| formula | space group | system | method | net moment [μB/atom] |
|---|---|---|---|---|
| Co3Pd | P4/mmm | - | GGA-PBEsol | 1.34 |
| VSnSe4 | P-3m1 | +0.75% uniaxial strain along [11-20] | PBE+D3(BJ) | 0.18 |